Simulation summary

crystal  symmetry  system  functional  result
nickel monosilicide (NiSi)  No. 59  (110) surface, 11.0-Å-thick slab  LDA  density of states within about 0.2 eV of the Fermi level 0.214 states/eV per atom
CuCrBr₄  No. 10  sheet, 1L nanosheet  vdW-DF2  density of states within about 0.2 eV of the Fermi level 0.679 states/eV per atom; spin polarisation near the Fermi level 90.82 %; largest spin moment on one atom 3.339 μB